Relaxed structures from a DFT study of the reaction O-WCl4* + BH3 → O-WHCl3* + BH2Cl (ligand swap with a co-reactant; following O-H* + WCl5 → O-WCl4* + HCl; the grafted W is bonded to one O and one OH of the surface) on α-cristobalite SiO2(101) with 4.9 single silanols per nm²

They can include metastable forms and reference structures, such as a clean host or a free molecule. Learned potentials proposed many of the starting structures, and made any amorphous part.

A slab (BCl4H18O64Si32W, net moment 1 μB), relaxed in r2SCAN+rVV10 with the first 40 atoms held:
120
Lattice="12.8567 0 0 -2.0524 12.6918 0 0 0 25" pbc="T T F"
H 7.08 2.814 6
H 3.353 5.987 6
H -0.375 9.16 6
H 8.755 12.333 6
H 1.73 0.184 6.474
H 10.859 3.357 6.474
H 7.132 6.53 6.474
H 3.405 9.703 6.474
O 5.86 1.102 7.332
O 2.133 4.275 7.332
O 11.262 7.448 7.332
O 7.535 10.621 7.332
Si 6.589 2.542 7.355
Si 2.862 5.715 7.355
Si -0.866 8.888 7.355
Si 8.264 12.061 7.355
Si 2.254 0.295 7.843
O 9.267 0.518 7.774
Si 11.383 3.467 7.843
O 5.539 3.691 7.774
Si 7.656 6.64 7.843
O 1.812 6.864 7.774
Si 3.929 9.813 7.843
O 10.941 10.037 7.774
O 0 2.816 7.898
O 9.129 5.989 7.898
O 5.402 9.162 7.898
O 1.675 12.335 7.898
Si 5.232 0.017 8.345
O 2.383 1.84 8.29
Si 1.505 3.19 8.345
O 11.512 5.013 8.29
Si 10.634 6.363 8.345
O 7.785 8.186 8.29
Si 6.907 9.536 8.345
O 4.058 11.358 8.29
O 7.806 2.577 8.414
O 4.078 5.75 8.414
O 0.351 8.923 8.414
O 9.481 12.096 8.414
Si 1.653 8.062 8.849
Si 9.102 1.718 8.865
O 10.408 2.671 8.864
Si 5.373 4.892 8.855
O 6.682 5.841 8.864
O 2.949 9.025 8.864
Si 10.784 11.24 8.86
O -0.774 12.198 8.86
O 5.216 0.678 9.819
O 1.524 3.858 9.804
O 10.627 6.97 9.843
O 6.978 10.189 9.81
O 1.481 7.455 10.337
O 8.899 1.168 10.378
O 5.122 4.345 10.352
O 10.648 10.694 10.379
O 0.037 2.191 11.192
Si 0.829 3.605 11.224
O 5.494 8.495 11.157
Si 6.277 9.91 11.225
Si 4.552 0.476 11.271
O 9.19 5.316 11.313
Si 9.962 6.737 11.297
O 1.659 11.781 11.259
O -0.198 4.812 11.547
O 5.229 11.107 11.509
O 8.979 7.971 11.637
O 3.583 1.701 11.653
Si 9.339 1.343 11.934
Si 5.622 4.547 11.882
Si 1.952 7.719 11.866
Si 11.064 10.93 11.932
O 7.074 3.882 12.041
O 2.028 9.307 12.131
O 10.836 0.788 12.165
O 3.429 7.152 12.157
O 5.789 6.11 12.264
Si 4.989 7.503 12.348
O -0.323 10.35 12.282
O -1.706 12.5 12.304
O 5.747 0.405 12.358
Si 12.379 1.193 12.373
O 9.408 2.893 12.377
O 1.974 3.669 12.35
Si 8.586 4.288 12.432
O 11.146 6.769 12.411
O 7.403 9.946 12.381
Si 1.246 10.684 12.371
Si -0.367 5.94 12.687
Si 4.977 12.19 12.678
O 8.318 0.456 12.848
Si 3.289 2.833 12.787
O 0.891 6.932 12.808
Si 8.738 9.112 12.769
O 9.994 10.128 12.836
O 4.565 3.82 12.867
O -0.23 1.981 13.785
O 5.284 8.285 13.751
O 1.742 11.303 13.814
O 8.628 4.996 13.874
H 4.936 10.343 14.001
O 4.56 11.246 13.999
H -0.405 4.114 14.076
O -0.566 5.075 14.102
H 0.655 1.888 14.174
O 2.822 2.191 14.193
H 6.153 8.144 14.155
O 8.379 8.447 14.204
H 9.383 4.906 14.486
H 8.952 7.763 14.568
H 3.475 1.73 14.75
H 11.014 6.628 15.145
Cl 2.482 8.882 15.293
B 11.424 5.53 15.435
W 2.706 11.198 15.412
Cl 5.199 0.825 15.518
H 10.566 4.67 15.516
H -0.664 5.497 16.35
Cl 0.979 11.371 16.838
Cl 4.381 10.877 16.926

A slab (BCl4H18O64Si32W, net moment 1 μB), relaxed in r2SCAN+rVV10 with the first 40 atoms held:
120
Lattice="12.8567 0 0 -2.0524 12.6918 0 0 0 25" pbc="T T F"
H 7.08 2.814 6
H 3.353 5.987 6
H -0.375 9.16 6
H 8.755 12.333 6
H 1.73 0.184 6.474
H 10.859 3.357 6.474
H 7.132 6.53 6.474
H 3.405 9.703 6.474
O 5.86 1.102 7.332
O 2.133 4.275 7.332
O 11.262 7.448 7.332
O 7.535 10.621 7.332
Si 6.589 2.542 7.355
Si 2.862 5.715 7.355
Si -0.866 8.888 7.355
Si 8.264 12.061 7.355
Si 2.254 0.295 7.843
O 9.267 0.518 7.774
Si 11.383 3.467 7.843
O 5.539 3.691 7.774
Si 7.656 6.64 7.843
O 1.812 6.864 7.774
Si 3.929 9.813 7.843
O 10.941 10.037 7.774
O 0 2.816 7.898
O 9.129 5.989 7.898
O 5.402 9.162 7.898
O 1.675 12.335 7.898
Si 5.232 0.017 8.345
O 2.383 1.84 8.29
Si 1.505 3.19 8.345
O 11.512 5.013 8.29
Si 10.634 6.363 8.345
O 7.785 8.186 8.29
Si 6.907 9.536 8.345
O 4.058 11.358 8.29
O 7.806 2.577 8.414
O 4.078 5.75 8.414
O 0.351 8.923 8.414
O 9.481 12.096 8.414
Si 1.653 8.064 8.847
Si 9.097 1.713 8.857
O 10.407 2.664 8.869
Si 5.38 4.895 8.853
O 6.683 5.848 8.863
O 2.95 9.028 8.861
Si 10.783 11.237 8.86
O -0.776 12.2 8.861
O 5.202 0.697 9.817
O 1.477 3.814 9.827
O 10.655 6.981 9.838
O 6.995 10.209 9.798
O 8.825 1.13 10.342
O 1.496 7.46 10.334
O 5.201 4.353 10.368
O 10.655 10.658 10.366
O 5.537 8.486 11.12
Si 6.306 9.907 11.21
Si 4.575 0.473 11.282
Si 0.836 3.638 11.293
O 9.305 5.279 11.306
Si 10.028 6.729 11.303
O 1.664 11.794 11.255
O 0.078 2.219 11.409
O 5.235 11.077 11.511
O -0.146 4.87 11.623
O 8.981 7.919 11.635
O 3.621 1.689 11.747
O 10.839 0.632 11.945
Si 9.359 1.256 11.868
Si 5.73 4.585 11.885
Si 1.991 7.731 11.853
Si 11.087 10.888 11.916
O 7.179 3.933 12.105
O 3.472 7.149 12.118
O 2.101 9.326 12.105
O -0.291 10.306 12.248
O 5.784 0.39 12.347
O 9.483 2.804 12.302
O 2.069 3.74 12.336
O 5.86 6.146 12.271
Si 5.022 7.52 12.323
Si 1.268 10.672 12.348
O -1.681 12.455 12.278
Si 12.317 1.095 12.415
Si 8.735 4.23 12.413
O 11.184 6.813 12.433
O 7.44 9.94 12.357
Si 8.757 9.08 12.748
Si 5 12.161 12.679
O 8.352 0.411 12.841
Si 3.373 2.921 12.76
Si -0.325 5.989 12.793
O 0.943 6.994 12.824
O 10.032 10.068 12.827
O 4.675 3.848 12.866
O 5.292 8.33 13.719
O 1.749 11.293 13.8
O 12.204 1.627 13.924
O 8.931 4.872 13.891
H 4.911 10.307 13.98
O 4.565 11.224 13.999
H 6.17 8.215 14.116
O -0.59 5.31 14.235
O 8.357 8.424 14.181
O 2.96 2.348 14.265
H 9.786 4.739 14.316
H 0.071 2.073 14.392
H 8.858 7.67 14.505
H 3.624 1.784 14.742
H 0.129 4.823 14.661
H 2.494 4.455 15.053
H 0.994 3.115 15.16
B 2.184 3.325 15.339
Cl 2.506 8.892 15.313
W 2.705 11.2 15.4
Cl 5.195 0.852 15.46
H 2.558 2.937 16.408
Cl 0.975 11.404 16.816
Cl 4.371 10.949 16.936

A slab (BCl4H18O64Si32W, net moment 1 μB), relaxed in r2SCAN+rVV10 with the first 40 atoms held:
120
Lattice="12.8567 0 0 -2.0524 12.6918 0 0 0 25" pbc="T T F"
H 7.08 2.814 6
H 3.353 5.987 6
H -0.375 9.16 6
H 8.755 12.333 6
H 1.73 0.184 6.474
H 10.859 3.357 6.474
H 7.132 6.53 6.474
H 3.405 9.703 6.474
O 5.86 1.102 7.332
O 2.133 4.275 7.332
O 11.262 7.448 7.332
O 7.535 10.621 7.332
Si 6.589 2.542 7.355
Si 2.862 5.715 7.355
Si -0.866 8.888 7.355
Si 8.264 12.061 7.355
Si 2.254 0.295 7.843
O 9.267 0.518 7.774
Si 11.383 3.467 7.843
O 5.539 3.691 7.774
Si 7.656 6.64 7.843
O 1.812 6.864 7.774
Si 3.929 9.813 7.843
O 10.941 10.037 7.774
O 0 2.816 7.898
O 9.129 5.989 7.898
O 5.402 9.162 7.898
O 1.675 12.335 7.898
Si 5.232 0.017 8.345
O 2.383 1.84 8.29
Si 1.505 3.19 8.345
O 11.512 5.013 8.29
Si 10.634 6.363 8.345
O 7.785 8.186 8.29
Si 6.907 9.536 8.345
O 4.058 11.358 8.29
O 7.806 2.577 8.414
O 4.078 5.75 8.414
O 0.351 8.923 8.414
O 9.481 12.096 8.414
Si 1.65 8.063 8.849
Si 10.775 11.239 8.847
Si 9.108 1.719 8.853
O 10.408 2.677 8.862
Si 5.379 4.892 8.856
O 6.68 5.848 8.863
O 2.949 9.025 8.866
O -0.77 12.185 8.867
O 5.237 0.629 9.844
O 1.52 3.843 9.815
O 10.664 7.011 9.82
O 6.937 10.18 9.82
O 1.46 7.469 10.34
O 10.534 10.674 10.34
O 8.937 1.143 10.351
O 5.198 4.327 10.361
O 0.154 2.121 11.243
O 9.235 5.326 11.228
O 5.481 8.51 11.22
Si 4.631 0.422 11.324
Si 0.877 3.57 11.264
Si 10.005 6.749 11.265
Si 6.269 9.927 11.261
O 1.756 11.706 11.335
O -0.178 4.741 11.619
O 8.978 7.944 11.612
O 5.253 11.131 11.602
O 3.625 1.629 11.686
Si 9.432 1.348 11.882
Si 5.698 4.539 11.891
Si 1.949 7.642 11.873
Si 11.036 10.843 11.865
O -0.345 10.186 11.995
O 10.911 0.742 12.111
O 7.168 3.919 12.118
O 3.432 7.067 12.104
O 2.046 9.22 12.248
O 9.548 2.914 12.258
O 5.823 6.106 12.265
Si 1.178 10.562 12.294
O -1.639 12.391 12.292
O 5.801 0.402 12.431
Si 12.458 1.099 12.384
O 2.06 3.641 12.358
Si 8.715 4.29 12.37
O 11.174 6.773 12.384
Si 4.971 7.472 12.362
O 7.429 9.931 12.386
O 8.388 0.567 12.829
Si 3.368 2.795 12.79
Si -0.384 5.883 12.753
O 0.915 6.847 12.821
Si 8.74 9.065 12.759
O 10.015 10.06 12.836
Si 5.083 12.236 12.785
O 4.655 3.771 12.859
O -0.185 1.789 13.841
O 8.932 4.98 13.83
O 5.15 8.18 13.819
O 1.327 11.135 13.851
H 0.714 1.782 14.2
O 2.931 2.182 14.222
H 9.829 4.923 14.189
O -0.752 5.194 14.18
H 6.04 8.151 14.196
O 8.383 8.356 14.177
O 4.907 11.514 14.216
H 4.918 10.552 14.253
H -0.333 4.356 14.4
H 8.788 7.504 14.372
H 3.523 1.652 14.776
H -0.439 12.082 15.215
Cl -0.389 9.15 15.273
W 1.021 10.952 15.626
H 10.662 11.919 16.08
Cl 4.364 0.138 16.157
B -1.118 12.388 16.263
H 1.125 0.855 16.457
Cl 2.556 9.617 16.609
Cl -0.234 11.387 17.666

A slab (BCl4H18O64Si32W, net moment 1 μB), relaxed in r2SCAN+rVV10 with the first 40 atoms held:
120
Lattice="12.8567 0 0 -2.0524 12.6918 0 0 0 25" pbc="T T F"
H 7.08 2.814 6
H 3.353 5.987 6
H -0.375 9.16 6
H 8.755 12.333 6
H 1.73 0.184 6.474
H 10.859 3.357 6.474
H 7.132 6.53 6.474
H 3.405 9.703 6.474
O 5.86 1.102 7.332
O 2.133 4.275 7.332
O 11.262 7.448 7.332
O 7.535 10.621 7.332
Si 6.589 2.542 7.355
Si 2.862 5.715 7.355
Si -0.866 8.888 7.355
Si 8.264 12.061 7.355
Si 2.254 0.294 7.843
O 9.266 0.518 7.774
Si 11.383 3.467 7.843
O 5.539 3.691 7.774
Si 7.656 6.64 7.843
O 1.812 6.864 7.774
Si 3.929 9.813 7.843
O 10.942 10.037 7.774
O 0 2.816 7.898
O 9.129 5.989 7.898
O 5.402 9.162 7.898
O 1.675 12.335 7.898
Si 5.232 0.017 8.345
O 2.383 1.84 8.29
Si 1.505 3.19 8.345
O 11.512 5.013 8.29
Si 10.634 6.363 8.345
O 7.785 8.186 8.29
Si 6.907 9.536 8.345
O 4.058 11.358 8.29
O 7.806 2.577 8.414
O 4.078 5.75 8.414
O 0.351 8.923 8.414
O 9.48 12.096 8.414
Si 1.652 8.064 8.849
Si 9.096 1.713 8.858
O 10.407 2.663 8.869
Si 5.381 4.896 8.853
O 6.682 5.849 8.864
O 2.95 9.026 8.862
Si 10.783 11.238 8.862
O -0.775 12.199 8.86
O 5.211 0.686 9.819
O 1.484 3.816 9.83
O 10.645 6.989 9.832
O 6.995 10.208 9.799
O 8.816 1.129 10.34
O 1.488 7.461 10.336
O 5.207 4.354 10.369
O 10.656 10.673 10.374
O 5.518 8.496 11.119
Si 6.295 9.913 11.207
Si 4.575 0.468 11.279
Si 0.826 3.619 11.289
O 9.286 5.289 11.3
Si 10.011 6.739 11.294
O 1.66 11.79 11.264
O 0.062 2.2 11.356
O 5.229 11.09 11.498
O -0.158 4.85 11.627
O 8.966 7.93 11.628
O 3.627 1.698 11.713
O 10.827 0.643 11.944
Si 9.348 1.263 11.866
Si 5.719 4.592 11.891
Si 1.973 7.725 11.86
Si 11.077 10.899 11.929
O 7.167 3.947 12.138
O 3.457 7.151 12.125
O 2.077 9.318 12.119
O 9.468 2.813 12.292
O 5.844 6.155 12.272
Si 5.007 7.528 12.322
O -0.302 10.321 12.27
O -1.695 12.463 12.308
O 5.773 0.39 12.359
Si 12.306 1.11 12.407
O 2.042 3.697 12.358
Si 8.729 4.242 12.418
O 11.177 6.826 12.41
O 7.423 9.945 12.36
Si 1.26 10.675 12.363
Si 8.742 9.085 12.746
Si 4.994 12.162 12.677
O 8.343 0.417 12.841
Si 3.367 2.902 12.756
Si -0.352 5.979 12.784
O 0.93 6.969 12.826
O 10.016 10.074 12.828
O 4.65 3.859 12.861
O 5.28 8.34 13.717
O 1.757 11.294 13.812
O 12.208 1.721 13.884
O 8.955 4.884 13.89
H 4.913 10.288 13.957
O 4.568 11.207 13.987
H 6.158 8.224 14.114
O -0.672 5.316 14.223
O 8.343 8.424 14.178
O 3.038 2.274 14.254
H 9.837 4.796 14.274
H 0.116 1.827 14.48
H 8.846 7.671 14.503
H -0.009 4.74 14.631
H 3.757 1.741 14.693
H 1.409 3.713 14.92
Cl 2.485 8.876 15.311
B 1.977 2.762 15.405
W 2.727 11.181 15.403
Cl 5.268 0.824 15.486
H 1.269 1.793 15.59
H 2.646 3.032 16.361
Cl 1.017 11.401 16.837
Cl 4.406 10.887 16.918

A slab (Cl4H15O64Si32W, net moment 1 μB), relaxed in r2SCAN+rVV10 with the first 40 atoms held:
116
Lattice="12.8567 0 0 -2.0524 12.6918 0 0 0 25" pbc="T T F"
H 7.08 2.814 6
H 3.353 5.987 6
H -0.375 9.16 6
H 8.755 12.333 6
H 1.73 0.184 6.474
H 10.859 3.357 6.474
H 7.132 6.53 6.474
H 3.405 9.703 6.474
O 5.86 1.102 7.332
O 2.133 4.275 7.332
O 11.262 7.448 7.332
O 7.535 10.621 7.332
Si 6.589 2.542 7.355
Si 2.862 5.715 7.355
Si -0.866 8.888 7.355
Si 8.264 12.061 7.355
Si 2.254 0.294 7.843
O 9.266 0.518 7.774
Si 11.383 3.467 7.843
O 5.539 3.691 7.774
Si 7.656 6.64 7.843
O 1.812 6.864 7.774
Si 3.929 9.813 7.843
O 10.942 10.037 7.774
O 0 2.816 7.898
O 9.129 5.989 7.898
O 5.402 9.162 7.898
O 1.675 12.335 7.898
Si 5.232 0.017 8.345
O 2.383 1.84 8.29
Si 1.505 3.19 8.345
O 11.512 5.013 8.29
Si 10.634 6.363 8.345
O 7.785 8.186 8.29
Si 6.907 9.536 8.345
O 4.058 11.358 8.29
O 7.806 2.577 8.414
O 4.078 5.75 8.414
O 0.351 8.923 8.414
O 9.48 12.096 8.414
Si 9.106 1.72 8.847
Si 5.38 4.892 8.85
Si 10.772 11.238 8.846
O 10.409 2.674 8.863
O 6.679 5.85 8.862
Si 1.651 8.063 8.852
O 2.948 9.026 8.866
O -0.77 12.182 8.869
O 1.547 3.812 9.832
O 10.686 7.019 9.816
O 6.914 10.185 9.823
O 5.252 0.613 9.85
O 8.907 1.147 10.338
O 5.211 4.3 10.341
O 10.503 10.67 10.333
O 1.471 7.48 10.351
O 9.276 5.31 11.198
Si 4.645 0.412 11.329
O 0.155 2.113 11.262
Si 0.919 3.54 11.291
Si 10.036 6.736 11.259
O 5.488 8.527 11.255
Si 6.283 9.937 11.286
O 1.755 11.704 11.347
O -0.114 4.733 11.636
O 8.998 7.916 11.615
O 3.649 1.63 11.674
O 5.281 11.139 11.677
Si 9.452 1.347 11.849
Si 11.031 10.818 11.849
Si 5.742 4.532 11.855
Si 1.972 7.646 11.882
O -0.351 10.143 11.92
O 10.916 0.687 12.006
O 7.211 3.903 12.077
O 3.45 7.059 12.103
O 9.611 2.91 12.23
O 5.864 6.102 12.195
Si 8.757 4.274 12.338
O 2.054 9.226 12.268
Si 1.154 10.546 12.267
O -1.636 12.361 12.291
Si 12.445 1.062 12.362
O 2.087 3.577 12.409
O 11.203 6.749 12.379
Si 4.996 7.452 12.369
O 7.473 9.925 12.378
O 5.799 0.38 12.453
O 8.408 0.617 12.828
Si 3.437 2.781 12.802
O 4.706 3.781 12.839
Si -0.348 5.874 12.761
O 0.932 6.865 12.84
Si 8.761 9.036 12.762
O 10.05 10.018 12.847
Si 5.117 12.275 12.83
O -0.253 1.764 13.817
O 8.959 4.97 13.799
O 1.151 11.134 13.833
O 5.164 8.067 13.855
H 9.85 4.908 14.171
O -0.711 5.185 14.189
H 6.06 8.194 14.192
O 8.409 8.319 14.176
O 3.182 2.139 14.266
H 8.722 7.417 14.308
O 5.059 11.684 14.322
H -0.283 4.348 14.401
H 0.29 1.307 14.473
H 4.488 10.948 14.573
H 3.93 1.962 14.841
W 1.055 10.974 15.619
Cl 2.942 9.619 15.703
Cl -0.898 12.238 15.804
Cl -0.073 9.283 16.584
Cl 2.142 12.523 16.847

A slab (Cl4H15O64Si32W, net moment 1 μB), relaxed in r2SCAN+rVV10 with the first 40 atoms held:
116
Lattice="12.8567 0 0 -2.0524 12.6918 0 0 0 25" pbc="T T F"
H 7.08 2.814 6
H 3.353 5.987 6
H -0.375 9.16 6
H 8.755 12.333 6
H 1.73 0.184 6.474
H 10.859 3.357 6.474
H 7.132 6.53 6.474
H 3.405 9.703 6.474
O 5.86 1.102 7.332
O 2.133 4.275 7.332
O 11.262 7.448 7.332
O 7.535 10.621 7.332
Si 6.589 2.542 7.355
Si 2.862 5.715 7.355
Si -0.866 8.888 7.355
Si 8.264 12.061 7.355
Si 2.254 0.294 7.843
O 9.266 0.518 7.774
Si 11.383 3.467 7.843
O 5.539 3.691 7.774
Si 7.656 6.64 7.843
O 1.812 6.864 7.774
Si 3.929 9.813 7.843
O 10.942 10.037 7.774
O 0 2.816 7.898
O 9.129 5.989 7.898
O 5.402 9.162 7.898
O 1.675 12.335 7.898
Si 5.232 0.017 8.345
O 2.383 1.84 8.29
Si 1.505 3.19 8.345
O 11.512 5.013 8.29
Si 10.634 6.363 8.345
O 7.785 8.186 8.29
Si 6.907 9.536 8.345
O 4.058 11.358 8.29
O 7.806 2.577 8.414
O 4.078 5.75 8.414
O 0.351 8.923 8.414
O 9.48 12.096 8.414
Si 1.652 8.064 8.848
Si 9.103 1.715 8.862
O 10.406 2.672 8.866
Si 5.378 4.894 8.858
O 6.681 5.847 8.863
O 2.95 9.026 8.862
Si 10.783 11.237 8.856
O -0.777 12.199 8.861
O 5.21 0.683 9.817
O 1.487 3.845 9.814
O 10.629 6.997 9.829
O 6.97 10.208 9.802
O 1.482 7.464 10.336
O 8.901 1.141 10.366
O 5.187 4.357 10.372
O 10.645 10.648 10.357
O 5.456 8.546 11.149
Si 6.25 9.955 11.209
Si 4.524 0.517 11.264
O -0.021 2.261 11.279
Si 0.788 3.665 11.253
O 9.181 5.36 11.294
Si 9.952 6.787 11.276
O 1.605 11.838 11.268
O 5.207 11.159 11.483
O 3.581 1.768 11.624
O -0.2 4.906 11.562
O 8.937 8.009 11.586
Si 9.336 1.338 11.92
Si 5.634 4.604 11.914
Si 1.929 7.758 11.866
Si 11.049 10.922 11.906
O 2.028 9.356 12.094
O 10.816 0.77 12.192
O 7.089 3.98 12.193
O 3.404 7.193 12.178
O -1.711 12.502 12.198
O 9.411 2.903 12.298
O 5.772 6.176 12.268
Si 4.959 7.562 12.348
O -0.342 10.349 12.291
O 5.712 0.436 12.361
Si 12.364 1.179 12.401
O 1.957 3.72 12.362
Si 8.646 4.318 12.428
O 11.109 6.856 12.405
O 7.376 9.994 12.367
Si 1.221 10.713 12.36
Si -0.409 6.009 12.736
Si 8.704 9.139 12.728
Si 4.948 12.226 12.665
O 8.286 0.493 12.845
Si 3.278 2.885 12.771
O 0.859 7.011 12.816
O 9.967 10.144 12.822
O 4.552 3.877 12.869
O 5.264 8.356 13.745
O 1.721 11.319 13.811
O -0.234 1.799 13.876
O 8.897 4.981 13.891
H 4.902 10.353 13.962
O 4.534 11.262 13.975
H 6.155 8.251 14.113
O 8.326 8.437 14.147
H 0.683 1.802 14.187
O 2.837 2.217 14.175
H 9.798 4.924 14.235
O -0.743 5.294 14.156
H 8.79 7.636 14.408
H -0.181 4.58 14.468
H 3.502 1.753 14.714
Cl 2.469 8.898 15.279
W 2.7 11.214 15.395
Cl 5.204 0.837 15.52
Cl 0.983 11.389 16.839
Cl 4.384 10.88 16.903

A slab (Cl3H16O64Si32W, net moment 1 μB), relaxed in r2SCAN+rVV10 with the first 40 atoms held:
116
Lattice="12.8567 0 0 -2.0524 12.6918 0 0 0 25" pbc="T T F"
H 7.08 2.814 6
H 3.353 5.987 6
H -0.375 9.16 6
H 8.755 12.333 6
H 1.73 0.184 6.474
H 10.859 3.357 6.474
H 7.132 6.53 6.474
H 3.405 9.703 6.474
O 5.86 1.102 7.332
O 2.133 4.275 7.332
O 11.262 7.448 7.332
O 7.535 10.621 7.332
Si 6.589 2.542 7.355
Si 2.862 5.715 7.355
Si -0.866 8.888 7.355
Si 8.264 12.061 7.355
Si 2.254 0.295 7.843
O 9.267 0.518 7.774
Si 11.383 3.467 7.843
O 5.539 3.691 7.774
Si 7.656 6.64 7.843
O 1.812 6.864 7.774
Si 3.929 9.813 7.843
O 10.941 10.037 7.774
O 0 2.816 7.898
O 9.129 5.989 7.898
O 5.402 9.162 7.898
O 1.675 12.335 7.898
Si 5.232 0.017 8.345
O 2.383 1.84 8.29
Si 1.505 3.19 8.345
O 11.512 5.013 8.29
Si 10.634 6.363 8.345
O 7.785 8.186 8.29
Si 6.907 9.536 8.345
O 4.058 11.358 8.29
O 7.806 2.577 8.414
O 4.078 5.75 8.414
O 0.351 8.923 8.414
O 9.481 12.096 8.414
Si 1.65 8.063 8.847
Si 9.104 1.717 8.86
O 10.406 2.672 8.864
Si 5.379 4.895 8.856
O 6.681 5.849 8.862
O 2.95 9.024 8.864
Si 10.782 11.237 8.855
O -0.775 12.196 8.862
O 5.215 0.678 9.818
O 1.506 3.831 9.822
O 10.641 7.001 9.826
O 6.956 10.196 9.811
O 1.459 7.461 10.332
O 8.906 1.145 10.364
O 5.193 4.357 10.368
O 10.627 10.653 10.356
O 5.455 8.535 11.177
Si 6.255 9.942 11.231
Si 4.534 0.487 11.264
O 0.014 2.213 11.264
Si 0.817 3.621 11.262
O 9.201 5.345 11.271
Si 9.97 6.772 11.272
O 1.656 11.781 11.257
O 5.222 11.149 11.527
O 3.568 1.719 11.629
O -0.183 4.851 11.576
O 8.95 7.984 11.594
Si 9.36 1.343 11.912
Si 5.652 4.589 11.908
Si 1.926 7.711 11.861
Si 11.055 10.894 11.902
O 3.403 7.127 12.13
O 2.044 9.297 12.147
O 10.836 0.754 12.171
O 7.113 3.968 12.17
O -0.33 10.303 12.231
O -1.694 12.467 12.235
O 9.449 2.906 12.296
O 5.784 6.158 12.284
Si 1.231 10.665 12.347
O 5.725 0.449 12.359
Si 12.383 1.15 12.397
O 1.972 3.658 12.389
Si 8.666 4.313 12.413
O 11.132 6.824 12.398
Si 4.944 7.531 12.351
O 7.389 9.966 12.38
Si -0.401 5.96 12.741
Si 8.717 9.108 12.743
Si 4.969 12.253 12.676
O 8.308 0.515 12.844
Si 3.31 2.841 12.785
O 0.873 6.958 12.824
O 9.983 10.112 12.825
O 4.578 3.842 12.853
O 5.163 8.316 13.77
O 1.684 11.294 13.795
O -0.232 1.801 13.865
O 8.908 4.992 13.87
H 4.873 10.429 14.033
O 4.548 11.35 14.02
H 0.663 1.737 14.227
O 2.945 2.174 14.209
H 9.804 4.927 14.226
O -0.746 5.245 14.158
H 6.024 8.201 14.196
O 8.355 8.403 14.161
H -0.259 4.454 14.41
H 8.783 7.57 14.385
H 3.662 1.815 14.763
H 2.844 9.701 15.121
W 2.701 11.378 15.348
Cl 5.446 0.976 15.655
Cl 0.895 11.449 16.685
Cl 4.227 10.756 16.948

A slab (Cl3H16O64Si32W, net moment 1 μB), relaxed in r2SCAN+rVV10 with the first 40 atoms held:
116
Lattice="12.8567 0 0 -2.0524 12.6918 0 0 0 25" pbc="T T F"
H 7.08 2.814 6
H 3.353 5.987 6
H -0.375 9.16 6
H 8.755 12.333 6
H 1.73 0.184 6.474
H 10.859 3.357 6.474
H 7.132 6.53 6.474
H 3.405 9.703 6.474
O 5.86 1.102 7.332
O 2.133 4.275 7.332
O 11.262 7.448 7.332
O 7.535 10.621 7.332
Si 6.589 2.542 7.355
Si 2.862 5.715 7.355
Si -0.866 8.888 7.355
Si 8.264 12.061 7.355
Si 2.254 0.295 7.843
O 9.267 0.518 7.774
Si 11.383 3.467 7.843
O 5.539 3.691 7.774
Si 7.656 6.64 7.843
O 1.812 6.864 7.774
Si 3.929 9.813 7.843
O 10.941 10.037 7.774
O 0 2.816 7.898
O 9.129 5.989 7.898
O 5.402 9.162 7.898
O 1.675 12.335 7.898
Si 5.232 0.017 8.345
O 2.383 1.84 8.29
Si 1.505 3.19 8.345
O 11.512 5.013 8.29
Si 10.634 6.363 8.345
O 7.785 8.186 8.29
Si 6.907 9.536 8.345
O 4.058 11.358 8.29
O 7.806 2.577 8.414
O 4.078 5.75 8.414
O 0.351 8.923 8.414
O 9.481 12.096 8.414
Si 1.652 8.062 8.849
Si 9.105 1.718 8.859
O 10.407 2.674 8.864
Si 5.378 4.894 8.857
O 6.681 5.848 8.862
O 2.948 9.026 8.862
Si 10.782 11.238 8.855
O -0.775 12.196 8.862
O 5.212 0.655 9.833
O 1.495 3.856 9.807
O 10.635 7.007 9.824
O 6.961 10.194 9.809
O 1.479 7.455 10.334
O 8.913 1.15 10.363
O 5.189 4.346 10.367
O 10.624 10.66 10.358
Si 0.798 3.658 11.242
O 5.416 8.571 11.181
Si 6.232 9.969 11.219
Si 4.538 0.505 11.289
O 0.016 2.238 11.253
O 9.162 5.379 11.269
Si 9.947 6.797 11.265
O 1.614 11.827 11.32
O 5.222 11.2 11.483
O 3.592 1.762 11.625
O -0.216 4.875 11.554
O 8.937 8.022 11.573
Si 9.354 1.369 11.911
Si 5.637 4.604 11.907
Si 1.916 7.733 11.87
Si 11.029 10.919 11.908
O 2.009 9.33 12.106
O 10.832 0.794 12.189
O 7.093 3.982 12.192
O 5.772 6.179 12.242
O 3.391 7.17 12.188
O -1.71 12.493 12.227
O 9.437 2.937 12.277
O 1.968 3.724 12.35
O -0.367 10.32 12.266
O 5.714 0.439 12.401
Si 12.383 1.185 12.394
Si 8.648 4.337 12.411
O 11.101 6.844 12.398
Si 4.943 7.555 12.362
O 7.357 9.988 12.38
Si 1.192 10.68 12.371
Si -0.427 5.98 12.727
Si 8.69 9.134 12.729
Si 4.979 12.252 12.687
O 8.301 0.547 12.841
Si 3.285 2.885 12.764
O 0.843 6.977 12.81
O 9.945 10.149 12.828
O 4.558 3.877 12.868
O 5.245 8.303 13.782
O -0.207 1.845 13.854
O 8.905 5.012 13.869
O 1.633 11.239 13.867
H 5.058 10.453 14.045
O 4.645 11.334 14.024
O -0.77 5.248 14.138
H 6.138 8.186 14.14
O 8.33 8.407 14.14
H 0.714 1.846 14.159
O 2.829 2.218 14.164
H 9.811 4.964 14.203
H -0.304 4.436 14.365
H 8.764 7.574 14.353
H 3.462 1.712 14.705
Cl 2.296 8.768 15.309
W 2.583 11.062 15.445
Cl 4.921 0.682 15.762
H 1.287 11.079 16.497
Cl 4.173 10.718 17.025
